Within LDA, W₆Si₃CN₂ [#3] (remark: doubtful: it includes the strain energy of another functional's geometry) is found to have an excess enthalpy over a mechanical mixture of Pmm2 W₂SiN and Pmm2 W₂SiC of -11.11 meV/atom.